{"compound": "pristine Co(0001)", "system": "HfCl4 adsorbed on a full inhibitor layer of acetylacetone (enol) (bound by Hacac → C5H7O2* + ½ H2; 2.7 per nm²), less one molecule per cell,, 1.47 nm² cell, gas at 10 Pa", "method": "transition-state theory on optB88-vdW//r2SCAN+rVV10", "remark": "not checked against measurements; with estimated vibrations", "log10 of the equilibrium fractional coverage by the intact molecule at 250 °C, ignoring reactions": 0.0}
{"compound": "amorphous HfO2 with 6.7×10¹⁴ OH/cm²", "system": "HfCl4 adsorbed on a full inhibitor layer of aniline (bound by aniline + OH* → C6H6N* + H2O; 4.2 per nm²), less one molecule per cell,, 1.19 nm² cell, gas at 10 Pa", "method": "transition-state theory on rev-vdW-DF2//r2SCAN+rVV10", "remark": "not checked against measurements; it binds more strongly between the inhibitors; one patch of a glass that a learned potential made; rates may be too high at low temperature; with estimated vibrations", "log10 of the equilibrium fractional coverage by the intact molecule at 250 °C, ignoring reactions": -10.0}
{"compound": "amorphous Al2O3 with 7.2×10¹⁴ OH/cm²", "system": "MoCl5 adsorbed on a full inhibitor layer of methanesulfonic acid (bound by MeSO3H + OH* → CH3SO3* + H2O; 3.6 per nm²), 1.11 nm² cell, gas at 10 Pa", "method": "transition-state theory on optB88-vdW//r2SCAN+rVV10", "remark": "not checked against measurements; one patch of a glass that a learned potential made; the slab has a lower form; with estimated vibrations", "log10 of the equilibrium fractional coverage by the intact molecule at 400 °C, ignoring reactions": -7.4}
{"compound": "amorphous Ta2O5 with 4.7 OH per nm²", "system": "Hf(NO3)4 adsorbed, 1.27 nm² cell, gas at 10 Pa", "method": "transition-state theory on optB88-vdW//r2SCAN+rVV10", "remark": "not checked against measurements; one patch of a glass that a learned potential made; the slab has a lower form", "log10 of the equilibrium fractional coverage by the intact molecule at 250 °C, ignoring reactions": 0.0}
{"compound": "a-Si3N4 with 4.3 NH2/nm² and 4.3 NH/nm²", "system": "pyridine adsorbed, 1.16 nm² cell, gas at 10 Pa", "method": "transition-state theory on r2SCAN+rVV10", "remark": "not checked against measurements; one patch of a glass that a learned potential made; the slab has a lower form", "log10 of the equilibrium fractional coverage by the intact molecule at 250 °C, ignoring reactions": -7.2}
{"compound": "pristine Cu(111)", "system": "bis(cyclopentadienyl)ruthenium adsorbed, 0.88 nm² cell, gas at 10 Pa", "method": "transition-state theory on optB88-vdW//r2SCAN+rVV10", "remark": "not checked against measurements", "log10 of the equilibrium fractional coverage by the intact molecule at 250 °C, ignoring reactions": -6.1}
{"compound": "bare TiN(100)", "system": "bis(ethylcyclopentadienyl)ruthenium adsorbed on a full inhibitor layer of bis(dimethylamino)dimethylsilane (bound by SiMe2(NMe2)2 → SiC4H12N* + C2H6N*; 1.1 per nm²), 1.78 nm² cell, gas at 10 Pa", "method": "transition-state theory on optB88-vdW//r2SCAN+rVV10", "remark": "not checked against measurements; with estimated vibrations", "log10 of the equilibrium fractional coverage by the intact molecule at 250 °C, ignoring reactions": -6.4}
{"compound": "bare C54 TiSi2(001) surface", "system": "MoCl5 adsorbed on a full inhibitor layer of butanal (bound by butanal → C4H7O* + H*; 3.8 per nm²), 1.57 nm² cell, gas at 10 Pa", "method": "transition-state theory on optB88-vdW//r2SCAN+rVV10", "remark": "not checked against measurements; the inhibitors move aside, over an unknown barrier; the slab has a lower form; with estimated vibrations", "log10 of the equilibrium fractional coverage by the intact molecule at 400 °C, ignoring reactions": 0.0}
{"compound": "pristine Ru(0001)", "system": "dicarbonyl(cyclopentadienyl)(ethyl)ruthenium adsorbed on a full inhibitor layer of (dimethylamino)trimethylsilane (bound by SiMe3(NMe2) → SiC5H14N* + ½ H2; 1.9 per nm²), 1.57 nm² cell, gas at 10 Pa", "method": "transition-state theory on r2SCAN+rVV10", "remark": "not checked against measurements; with estimated vibrations", "log10 of the equilibrium fractional coverage by the intact molecule at 250 °C, ignoring reactions": -9.3}
{"compound": "pristine Mo(110)", "system": "Mo(CO)6 adsorbed on a full inhibitor layer of 1-octanethiol (bound by OctSH → C8H17S* + ½ H2; 5.9 per nm²), less one molecule per cell,, 1.54 nm² cell, gas at 10 Pa", "method": "transition-state theory on optB88-vdW//r2SCAN+rVV10", "remark": "not checked against measurements; the reference layer relaxed to a lower form; with estimated vibrations", "log10 of the equilibrium fractional coverage by the intact molecule at 250 °C, ignoring reactions": -8.8}
{"compound": "amorphous SiO2 with 4.1 OH per nm²", "system": "tricarbonyl(2,3-dimethylbutadiene)ruthenium adsorbed on a full inhibitor layer of butylphosphonic acid (bound by BuPO3H2 + OH* → PC4H10O3* + H2O; 3.4 per nm²), 1.45 nm² cell, gas at 10 Pa", "method": "transition-state theory on rev-vdW-DF2//r2SCAN+rVV10", "remark": "not checked against measurements; one patch of a glass that a learned potential made; the slab has a lower form; with estimated vibrations", "log10 of the equilibrium fractional coverage by the intact molecule at 250 °C, ignoring reactions": -9.9}
{"compound": "hydroxylated monoclinic ZrO2 (-111) surface with a bridging OH density of 4.5 nm⁻²", "system": "MoOCl4 adsorbed, 1.33 nm² cell, gas at 10 Pa", "method": "transition-state theory on rev-vdW-DF2//r2SCAN+rVV10", "remark": "not checked against measurements; includes a rearrangement of the surface", "log10 of the equilibrium fractional coverage by the intact molecule at 250 °C, ignoring reactions": 0.0}
{"compound": "bare W(110)", "system": "HfCl4 adsorbed on a full inhibitor layer of diethyl disulfide (bound by Et2S2 → 2 C2H5S*; 2.7 per nm²), less one molecule per cell,, 1.48 nm² cell, gas at 10 Pa", "method": "transition-state theory on rev-vdW-DF2//r2SCAN+rVV10", "remark": "not checked against measurements; it binds more strongly between the inhibitors; with estimated vibrations", "log10 of the equilibrium fractional coverage by the intact molecule at 250 °C, ignoring reactions": -8.6}
{"compound": "Cu2O(100) slab with 5.6 bridge-bonded OH per nm² (native Cu oxide model)", "system": "MoCl5 adsorbed on a full inhibitor layer of butylphosphonic acid (bound by BuPO3H2 + OH* → PC4H10O3* + H2O; 5.6 per nm²), 1.43 nm² cell, gas at 10 Pa", "method": "transition-state theory on rev-vdW-DF2//r2SCAN+rVV10", "remark": "not checked against measurements; the adsorbed precursor is ionized, so this holds only at about one per cell; with estimated vibrations", "log10 of the equilibrium fractional coverage by the intact molecule at 400 °C, ignoring reactions": -8.7}
{"compound": "pristine Pt(111)", "system": "tetrakis(ethylmethylamido)hafnium adsorbed, 1.07 nm² cell, gas at 10 Pa", "method": "transition-state theory on rev-vdW-DF2//r2SCAN+rVV10", "remark": "this method missed its lab check on desorption; crowded by its periodic images; its electronic state is in doubt", "log10 of the equilibrium fractional coverage by the intact molecule at 250 °C, ignoring reactions": 0.0}
{"compound": "a-Si2N2O with NH2, OH and NH surface densities of 1.7, 3.4 and 3.4 nm⁻²", "system": "MoOCl4 adsorbed, 1.18 nm² cell, gas at 10 Pa", "method": "transition-state theory on HSE06-D3(BJ)//r2SCAN+rVV10", "remark": "not checked against measurements; one patch of a glass that a learned potential made; the slab has a lower form", "log10 of the equilibrium fractional coverage by the intact molecule at 250 °C, ignoring reactions": -2.0}
{"compound": "Si(100)-2×1:H, with a single H on every dimer atom", "system": "dimethylbis(methylcyclopentadienyl)hafnium adsorbed, 1.18 nm² cell, gas at 10 Pa", "method": "transition-state theory on ωB97M-V//r2SCAN+rVV10", "remark": "not checked against measurements; crowded by its periodic images", "log10 of the equilibrium fractional coverage by the intact molecule at 250 °C, ignoring reactions": -7.2}